Computed values

formula	case	functional	remark	Maxwellian EII rate coefficient at kT_e = 2 eV [m³/s]	Maxwellian EII rate coefficient at kT_e = 3 eV [m³/s]	Maxwellian EII rate coefficient at kT_e = 5 eV [m³/s]	Maxwellian EII rate coefficient at kT_e = 10 eV [m³/s]
gaseous Ta(OMe)3	name: trimethoxotantalum	binary-encounter-Bethe (BEB) theory on Hartree-Fock orbitals with an ωB97M-V threshold	not checked against measurements; Hartree-Fock's electronic state may differ from DFT's	2.4e-15	9.4e-15	3.6e-14	1.4e-13
gaseous GeMe(CF3)	name: methyl(trifluoromethyl)germanium	binary-encounter-Bethe (BEB) theory on Hartree-Fock orbitals with an ωB97M-V threshold	not checked against measurements	2.5e-16	1.8e-15	1.1e-14	6e-14
gaseous TiCpCl	name: chloro(cyclopentadienyl)titanium	binary-encounter-Bethe (BEB) theory on Hartree-Fock orbitals with an ωB97M-V threshold	not checked against measurements; Hartree-Fock's electronic state may differ from DFT's	7.5e-16	4.8e-15	2.7e-14	1.3e-13
gaseous SbOCl3	name: trichlorooxoantimony	binary-encounter-Bethe (BEB) theory on Hartree-Fock orbitals with an ωB97M-V threshold	not checked against measurements	1.7e-16	1.8e-15	1.4e-14	8.5e-14
gaseous ReOF3	name: trifluorooxorhenium	binary-encounter-Bethe (BEB) theory on Hartree-Fock orbitals with an ωB97M-V threshold	not checked against measurements; Hartree-Fock's electronic state may differ from DFT's	3.6e-17	4e-16	3.9e-15	3.1e-14
gaseous SnMe3(OPh)	name: trimethyl(phenoxo)tin	binary-encounter-Bethe (BEB) theory on Hartree-Fock orbitals with an ωB97M-V threshold	not checked against measurements	9.9e-16	6.4e-15	3.7e-14	1.8e-13
gaseous Ti(MeCp)I3	name: triiodo(methylcyclopentadienyl)titanium	binary-encounter-Bethe (BEB) theory on Hartree-Fock orbitals with an ωB97M-V threshold	not checked against measurements; Hartree-Fock's electronic state may differ from DFT's	1.7e-15	1.1e-14	6e-14	2.6e-13
gaseous MoO2(OH)	name: hydroxodioxomolybdenum	binary-encounter-Bethe (BEB) theory on Hartree-Fock orbitals with an ωB97M-V threshold	not checked against measurements; Hartree-Fock's electronic state may differ from DFT's	1.1e-16	9.7e-16	7.3e-15	4.4e-14